Computed values

Ca2Pt2SiGe (space group P2_1, no. 4) by DFT (PBEsol) => mean atomic volume 21.5 Å^3/atom
Ta2Nb3C4 (space group C2/m), neutral Ta-on-Nb antisite (6-fold site), 27-atom cell, from the pure elements by DFT (PBEsol) => formation energy -0.06 eV
SrCo4O8 (space group R-3m, no. 166) by DFT (r2SCAN) => a 5.585 Å, cell parameter along the c axis 17.53 Å
ZrNi6Si4 (space group P-6m2), Sn substituting for Si (6-fold site), 1 in 12 by BEEF-vdW => density of states within about 0.4 eV of the Fermi energy 0.530 states/eV per atom
La2TiIr4Ge3 (space group P-4m2, no. 115), Ir(i)⁰, 30-atom cell by hybrid DFT (HSE06) => density of states within about 0.4 eV of the Fermi energy 0.396 states/eV per atom
Mo3B2 (space group P4/mbm, no. 127), Li(Mo) (12-fold site), 1 in 18 by DFT (PBEsol) (remark: doubtful) => ΔE_sub -0.03 eV
BaAg2BiAs (space group P4/nmm, no. 129), (100) surface, 9.4 Å film by hybrid DFT (HSE06) (remark: doubtful: it includes the strain energy of another functional's geometry) => specific surface energy 0.56 J m-2
Co2PtSi2, (100) film, about 13 Å thick (on the ordered crystal's own axes) by rev-vdW-DF2 => work function φ 5.09 eV
ScZr2Co, (100) film, about 9 Å thick (on the ordered crystal's own axes) by DFT (PBEsol) => density of states within about 0.2 eV of the Fermi energy 1.392 states/eV per atom
Ni3Sn2Sb (space group Cmcm, no. 63), (110) surface, 5.9 Å film by HSEsol => density of states within about 0.2 eV of the Fermi energy 0.393 states/eV per atom
SnZrS3 (space group Pnma, no. 62), Pb(Zr), 1 in 8 by hybrid DFT (HSE06) => calculated gap between the highest occupied and lowest unoccupied levels 0.652 eV
SrCa5Zn6 (space group Cmmm, no. 65), (010) surface, 7.8 Å film by HSE12 => work function φ 3.14 eV
PtIn2 (space group Fm-3m, no. 225), Pb(Pt), 1 in 8 by DFT (r2SCAN) => a 6.497 Å, average of the 8 shortest interatomic distances from the doping site 3.046 Å, relative change in volume per atom 4.064 %
AuInSb (space group P3m1, no. 156), (11-20) surface, 12.2 Å film by HSEsol => calculated bandgap energy 0.00 eV
LaHfRh2 (space group P4/mmm, no. 123), V(Hf)⁰, 32-atom cell by DFT (r2SCAN) => density of states within about 0.4 eV of the Fermi energy 0.681 states/eV per atom
Fe2Pd6Au (space group Fmmm, no. 69) by EAM (force field) => mean atomic volume 14.3 Å^3/atom
InGaPAs (space group Pmm2, no. 25), (010) surface, 6.1 Å film by hybrid DFT (HSE06) => average nearest-neighbor distance 2.477 Å, slab thickness d between the centres of the outermost atoms 4.570 Å, shortest interatomic distance d_min 2.370 Å
NbCrN (space group P4/nmm, no. 129), V(Nb)⁰, 24-atom cell by r2SCAN+SOC => density of states within about 0.4 eV of the Fermi energy 0.413 states/eV per atom
Ru2Co2CuAl5 (space group P4/mmm, no. 123), Ru(Al)⁰ (next to 6 Al, 4 Cu and 4 Ru), 40-atom cell, from the pure elements by SOGGA (remark: doubtful: it includes the strain energy of another functional's geometry) => formation energy 1.99 eV
Ta2NbMo2S10 (space group Cm, no. 8) by DFT (r2SCAN) (remark: doubtful: it includes the strain energy of another functional's geometry) => heat of formation -1.13 eV/atom
YNbN2 (space group Pnma, no. 62), (100) surface, 11.2 Å film by DFT (r2SCAN) => average nearest-neighbor distance 2.082 Å, slab thickness d between the centres of the outermost atoms 10.07 Å, shortest interatomic distance d_min 1.804 Å
LaNi2GeN (space group Cmcm, no. 63), (100) surface, 7.3 Å film by DFT (r2SCAN) => work function φ 3.64 eV
LuTlS2 (space group R-3m, no. 166) by HSEsol => calculated bandgap energy 1.70 eV
CaLaIr4AsP3 (space group Imm2) by PET-OMat-S (machine-learned potential) (remark: doubtful: the cell and its end members may not have kept one structure) => excess enthalpy over a mechanical mixture of P4/mmm CaLaIr4P4 and P4/mmm CaLaIr4As4 -4.605 meV per atom
W3Se2Te4 (space group P-6m2), I substituting for Se, 1 in 8 by rVV10 => ΔE_sub 1.34 eV
Ge5Te6 (space group C2/m), (110) surface, 17.5 Å film by PET-OMAD-S (machine-learned potential) => specific surface energy 0.25 J m-2
Te2As2S (space group R-3m, no. 166) by rVV10 (remark: doubtful) => hole effective mass (harmonic mean over directions) 0.275 m0
Ta2TiSiC4 (space group P3m1, no. 156), (11-20) surface, 8.2 Å film by DFT (LDA) => density of states within about 0.2 eV of the Fermi energy 0.473 states/eV per atom
Sb4Se5S, sheet by r2SCAN+D4 (remark: doubtful) => E_vac − E_VBM 5.36 eV
Mg3Cd2HgTe6 (space group Cm, no. 8), Mg(Cd)⁰ (site 2 of 2), 36-atom cell, from the pure elements by LAK (remark: doubtful: it includes the strain energy of another functional's geometry) => formation energy -0.76 eV
RbMgAuTe2 (space group Cmme) by mBJ => conduction-band effective mass 0.44 m0
CaMgSn6 (space group P4/mmm, no. 123) by r2SCAN+SOC => density of states within about 0.4 eV of the Fermi energy 0.429 states/eV per atom